| crystal | symmetry | case | observed | functional | remark | result |
|---|---|---|---|---|---|---|
| hexagonal GaPdY | P-62m, no. 189 | (0001) biaxial strain, ε_∥ = -2.4%, ε_⊥ = 0 | - | r²SCAN-L | doubtful | DOS within ~0.2 eV of E_F 0.666 states/eV per atom; strain energy 18.09 meV/atom |
| Ba2Mo2PO5 | P4/mmm | - | - | MS-PBEl | - | V/N 15 Å³ per atom |
| In3Y4BN8 | P3m1 | on the lattice of Ga3Y4BN8 | - | r2SCAN | - | calculated minimum direct energy gap 0.934 eV |
| monoclinic Al2Ru2Ce2C | C2/m, no. 12 | - | - | PET-OMat-S (machine-learned potential) | without LO-TO splitting | maximum zone-center phonon frequency (no LO-TO splitting) 830 cm^-1 |
| TmZnIn | P63/mmc | - | - | optPBE-vdW | doubtful: it includes the strain energy of another functional's geometry | heat of formation -0.4 eV atom⁻¹ |
| Li2HfF6 | P-31m | at 9 GPa | - | HISS+SOC | - | calculated minimum direct energy gap 11.30 eV |
| tetragonal GaIn4Sb4As | I-4m2, no. 119 | - | - | sX-LDA | - | calculated bandgap 0.0 eV |
| cubic americium dioxide (AmO2) | Fm-3m, no. 225 | - | - | HSE06 | - | largest local magnetic moment (spin contribution) 4.973 Bohr magnetons |
| Li2MoF6 | P312 | -1% biaxial strain in the (0001) plane | - | PBEsol | - | DOS within ~0.2 eV of E_F 0.862 states/eV per atom; electron spin polarization in an energy window around E_F 100 %; largest local magnetic moment (spin contribution) 1.677 Bohr magnetons; strain energy 1.029 meV/atom; average of the two in-plane principal stresses (tension taken as positive) -0.927 GPa |
| trigonal Ni5Ir2Fe3 | P3m1, no. 156 | ε_[0001] = -1.5%, uniaxial | - | r2SCAN | - | net spin moment 1.3 μB/atom |
| tetragonal LaY4Sb5 | I4/m, no. 87 | - | - | MACE-MPA-0 (machine-learned potential) | - | G_VRH 33.76 GPa; Young's modulus (Voigt–Reuss–Hill average) 84.42 GPa; elastic stiffness c11 122.3 GPa; elastic stiffness c12 30.07 GPa; elastic stiffness c13 16.92 GPa; elastic stiffness c33 134.4 GPa |
| Ba2Zn7Ga | P-4m2 | - | - | PET-OMat-S (machine-learned potential) | without LO-TO splitting | maximum zone-center phonon frequency (no LO-TO splitting) 158 cm^-1 |
| monoclinic TiSn3SSe7 | Cm, no. 8 | - | - | rVV10 | - | G_VRH 15.19 GPa; Young's modulus (Voigt–Reuss–Hill average) 38.88 GPa; isotropic Poisson ratio (VRH) 0.280 |
| cubic molybdenum monocarbide | Fm-3m, no. 225 | - | MoC (phase not stated): formation enthalpy -2 kcal/mol (298 K) | OFR2 | - | heat of formation 0.1 eV atom⁻¹ |
| tetragonal In5AuLa | P4/mmm, no. 123 | - | - | SevenNet-0 (machine-learned potential) | - | V/N 26 Å³ per atom |
| Pt2Pb3 | P-3m1 | - | - | r²SCAN+SOC | - | V/N 24 Å³ per atom |